DFT results

At the r²SCAN level, CsAgTeS3(001) (P21/c, no. 14) (8.2 Å film) (remark: doubtful: it includes the strain energy of another functional's geometry) shows a surface energy per unit area of 0.20 J m⁻².
According to r²SCAN+rVV10, iron on the manganese site in Mg3MnO4 (Cmmm, no. 65) (1 in 8) has a total magnetization of the cell of 1 μB and a max. atomic spin moment m_s of 4.334 μB.
According to r²SCAN, a neutral phosphorus monovacancy in HfNi4P2 (P42/mnm, no. 136) (28-atom cell) has an average nearest-neighbor outward relaxation at the defect site of -0.049 angstrom and a max. displacement of host atoms of 0.220 angstrom.
At the r²SCAN+D3(BJ)-ATM level, the (010) surface of Ag3AuS2 (Ibam) (6.3 Å film) shows an ionisation energy of 5.22 eV.
At the HSE level, neutral hydrogen at an interstitial site in MgAu6Ag (P-6m2, no. 187) (24-atom cell) shows an average DOS within approximately ±0.4 eV of the Fermi level of 0.247 states/eV per atom.
At the MS1 level, a neutral Hg vacancy (next to 1 S, 1 Se and 2 Te) in Hg4SSe2Te (P1) (32-atom cell) shows a calculated E_LUMO − E_HOMO of 0.000 eV.
According to r²SCAN+D3(BJ), Sb substituting for Zr in Hf2ZrS4Se2 (P1) (1 in 4) has a cell length a of 3.689 angstrom, a b lattice parameter of 6.005 angstrom, a lattice parameter c of 9.774 angstrom, an average of the 6 shortest interatomic distances from the doping site of 2.638 angstrom and a ΔV_atom/V_atom of 0.664 %.
At the HSE level, gold on the palladium site (next to 8 Pd and 4 Sc) in LaScPd6 (P4/mmm, no. 123) (1 in 24) (remark: doubtful: it includes the strain energy of another functional's geometry) shows a substitution energy E_sub of 0.00 eV.